- FeTi2S3Se (space group Cm): PBEsol computed band-gap energy 0.00 eV
- RuPt2 (space group P-3m1): SevenNet-l3i5 (machine-learned potential) E_f 0.02 eV/atom